Simulation summary

Within PET-MAD-S 1.6 (machine-learned potential), HfW2N3 (R32) is found to have an energy of formation of -0.81 eV per atom.
Within WC, PtHgS2 (P3m1) (remark: doubtful: it includes the strain energy of another functional's geometry) is found to have an energy of formation of -0.27 eV per atom.
Within r²SCAN, Na2CuAsS4 (I-42m) is found to have an energy of formation of -0.62 eV per atom.
TiPt2Se3Te3 (P3m1) was studied in LDA (remark: doubtful: it includes the strain energy of another functional's geometry), where its energy of formation equals -0.48 eV per atom.
Pt5SnP (P4/mmm) was studied in GGA-PBEsol, where its energy of formation equals -0.42 eV per atom.
Within WC, MgAu2Sn (Fm-3m) is found to have an energy of formation of -0.36 eV per atom.
Cs2TeCl4IBr (I4mm) was studied in PET-OMat-S (machine-learned potential), where its energy of formation equals -1.37 eV per atom.
PbCdSn2Se4 (P2/m) was studied in PET-OMAD-S (machine-learned potential), where its energy of formation equals -0.46 eV per atom.
Within OFR2, Mg2Sb3As (C2) is found to have an energy of formation of -0.24 eV per atom.
Within LDA, NaCaCoH6 (F-43m) is found to have an energy of formation of -0.58 eV per atom.
Al5P2Sb2As (P1) was studied in PET-MAD-S 1.6 (machine-learned potential), where its energy of formation equals -0.48 eV per atom.
Within RPA@r2SCAN, YHfN2 (R-3m) is found to have an energy of formation of -1.90 eV per atom.
Within r²SCAN, sodium hydroselenide (R3m) is found to have an energy of formation of -0.70 eV per atom. In experiments on NaHSe (II, R-3m), the formation enthalpy is -27.8 kcal/mol.
Within HSE, CaCdAg4S4 (C2/m) is found to have an energy of formation of -0.64 eV per atom.
ZrRuFeSn (F-43m) was studied in r2SCAN+rVV10, where its energy of formation equals -0.35 eV per atom.
RbGaBr3 (C2/m) was studied in r²SCAN, where its energy of formation equals -1.52 eV per atom.
Within r2SCAN+SOC, Ga2AlAsSb2 (P3m1) (remark: doubtful: it includes the strain energy of another functional's geometry) is found to have an energy of formation of -0.29 eV per atom.
Nb4ZnC2P (P-6m2) was studied in AM05, where its energy of formation equals -0.67 eV per atom.
magnesium gallium selenide (Cmcm) was studied in rVV10 (remark: doubtful: it includes the strain energy of another functional's geometry), where its energy of formation equals -0.53 eV per atom.
Within GGA-PBEsol, Sr2MgPbTe4 (P2/m) is found to have an energy of formation of -1.13 eV per atom.
CaAg2La (Fm-3m) was studied in LDA, where its energy of formation equals -0.30 eV per atom.
RuSi2 (I4/mcm) was studied in r2SCAN+rVV10, where its energy of formation equals -0.27 eV per atom. When RuSi2 (phase not stated) is measured, the formation enthalpy is -16 kcal/mol, or -0.231 eV/atom (298 K).
Within MACE-MPA-0 (machine-learned potential), CaPtGa6 (P4/mmm) is found to have an energy of formation of -0.47 eV per atom.
Within r²SCAN, LiGaGeSeS3 (P1) is found to have an energy of formation of -0.84 eV per atom.
HgMg4SSe4 (R3m) was studied in GGA-PBEsol, where its energy of formation equals -1.04 eV per atom.
Within BEEF-vdW, Ti4C2GeZn (P-6m2) is found to have an energy of formation of -0.69 eV per atom.
Within optB86b-vdW, Cu3Ni (R-3m) (remark: doubtful: it includes the strain energy of another functional's geometry) is found to have an energy of formation of 0.05 eV per atom.
HfNbNiSi3 (Amm2) was studied in LDA, where its energy of formation equals -0.54 eV per atom.
Within r2SCAN+rVV10, Pb5S4Se (C2/m) (remark: doubtful: it includes the strain energy of another functional's geometry) is found to have an energy of formation of -0.73 eV per atom.
Pd2Ga2Al (P-3m1) was studied in PET-OMat-S (machine-learned potential), where its energy of formation equals -0.61 eV per atom.
Re9CN2 (P-62m) was studied in rVV10 (remark: doubtful: it includes the strain energy of another functional's geometry), where its energy of formation equals -0.02 eV per atom.
BaLu2As2 (I4/mmm) was studied in r2SCAN+SOC, where its energy of formation equals -1.15 eV per atom.